| Crystal | Space group | Functional | Remark | Result |
|---|---|---|---|---|
| Er(SO4)(OH) | P2_1/c, no. 14 | HSE06 | 4f levels left out | computed bandgap 7.73 eV |
| Ca2CuGa | P2_1/m, no. 11 | r²SCAN | - | rigidity modulus 16.9 GPa; modulus of elasticity in tension 44.4 GPa; negative ratio of transverse to axial strain 0.31; density ρ 3.52 g cm⁻³; bulk modulus 39.0 GPa; AU 0.75 |